First-principles data

hybrid DFT (HSE06) predicts that a neutral Be vacancy in BeAl2Te4 in I-4 (35-atom cell, from the pure elements) (remark: doubtful: it includes the strain energy of another functional's geometry) has a formation energy of 2.45 eV. DFT (PBEsol) gives a Mn dopant on a Cr site in CrMo$_{2}$VO$_{6}$ in R3 (1 in 4) a lattice constant a of 4.605 Å, a lattice constant c of 15.69 Å, a mean distance from the doped site to its 6 nearest neighbours of 1.987 Å and a change in volume per atom of -0.225 %. r2SCAN+D3(BJ) predicts that a nanosheet of VTi$_{2}$HfSe$_{8}$ in P2/m (1 layer) has a cleavage energy of 0.42 J/m2. DFT (r2SCAN) gives a Ge dopant on a N site in Sn$_{2}$CN$_{2}$O in Pccn (1 in 16) a net spin moment of the cell of 1 μB and a largest spin moment on one atom of 0.098 μB. DFT (PBEsol) gives TaW2Mo8 in C2/m a density of states within about 0.4 eV of the Fermi level of 0.552 states/eV per atom, a shear modulus (Hill average) of 133.6 GPa, a Young's modulus (Hill average) of 346.1 GPa, a Poisson's ratio (Hill average) of 0.296, a longitudinal speed of sound in a polycrystal of 6.008 km/s and a transverse speed of sound in a polycrystal of 3.235 km/s. hybrid DFT (HSE06) predicts that a S dopant on a P site (site 1 of 5) in Al$_{2}$Ga$_{6}$P$_{5}$Sb$_{3}$ in R3m (6.67% S) has a theoretical gap between filled and empty levels of 0.000 eV. hybrid DFT (HSE06) predicts that Ni$_{4}$PdCo in P4mm (remark: doubtful: the cell isn't fully relaxed) has a density of states within about 0.4 eV of the Fermi level of 0.410 states/eV per atom, a spin polarisation near the Fermi level of -51.65 % and a largest spin moment on one atom of 2.399 μB. HSE12s predicts that InMgCa$_{2}$O in P4/mmm has a theoretical band gap of 0.00 eV. TM gives BaSrAgSb in F-43m a theoretical gap between filled and empty levels of 0.129 eV. DFT (r2SCAN) predicts that a neutral Sr-on-Cs antisite defect in SrCsF$_{3}$ in P4/mbm (40-atom cell) has a mean outward shift of the defect site's first shell of neighbours of -0.321 Å and a largest shift of a host atom of 0.750 Å. hybrid DFT (HSE06) gives a (0 1 0)-oriented surface of ZrY$_{5}$Sb$_{6}$ in C2/m (6.4 Å film) a density of states within about 0.2 eV of the Fermi level of 0.478 states/eV per atom. DFT (PBEsol) predicts that a (1 0 0)-oriented surface of Sc$_{2}$YN$_{3}$ in P2$_{1}$/m (16.9 Å film) has a surface energy of 2.95 J/m2. rVV10 predicts that a nanosheet of H$_{3}$OBr in R3m (2 layers) (remark: doubtful) has an electron affinity of 3.35 eV. DFT (r2SCAN) gives a Zn dopant on an In site (site 2 of 5) in In$_{7}$MgSr$_{2}$ in P$\bar{4}$m2 (1 in 28) a lattice constant a of 4.764 Å, a lattice constant c of 12.42 Å, a mean distance from the doped site to its 4 nearest neighbours of 2.803 Å and a change in volume per atom of -1.526 %. r2SCAN+SOC predicts that In$_{8}$Mg$_{3}$Sr$_{3}$ in Immm (remark: doubtful: it includes the strain energy of another functional's geometry) has a formation energy of -0.44 eV/atom. DFT (r2SCAN) predicts that the (110) surface of Y2PdAg in P4/mmm (14.9 Å film) has a work function of 3.21 eV. GAM gives a (1 1 0)-oriented surface of AlAu$_{2}$ in Cmc2$_{1}$ (9.6 Å film) a density of states within about 0.2 eV of the Fermi level of 0.279 states/eV per atom. hybrid DFT (HSE06) gives an As dopant on a Si site (site 1 of 3) in SiO$_{2}$ in C2/m (1 in 12) a theoretical widest gap near the Fermi level of 2.558 eV, a theoretical gap between filled and empty levels of 2.449 eV, a net spin moment of the cell of 1 μB and a largest spin moment on one atom of 0.224 μB. As measured, undoped SiO2 (quartz, P3121) has a band gap of 9.0 eV (approximate). vdW-DF2 gives a neutral I vacancy in YHBrI in P-6m2 (32-atom cell) a net spin moment of the cell of 1 μB and a largest spin moment on one atom of 0.149 μB. DFT (PBEsol) predicts that Cu4ZnHgGe2Se6Te2 in Amm2 has a volume of 23.5 Å³/atom. hybrid DFT (HSE06) gives the (010) surface of Sr2PdAuIn4 in Amm2 (4.6 Å film) a theoretical band gap of 0.00 eV. DFT (LDA) predicts that a neutral vacant F site in GaAcF$_{6}$ in R$\bar{3}$m (24-atom cell) has a net spin moment of the cell of 1 μB and a largest spin moment on one atom of 0.327 μB. MS2 predicts that a Ta dopant on a Cd site in CdAs$_{2}$ in I4$_{1}$22 (1 in 8) (remark: doubtful: it includes the strain energy of another functional's geometry) has a substitution energy of 2.47 eV. r2SCAN+D3(BJ) predicts that a Sb dopant on a Sn site (next to 2 S and 4 Se) in SnHfSSe$_{3}$ in P2/m (1 in 4) has a substitution energy of 0.53 eV.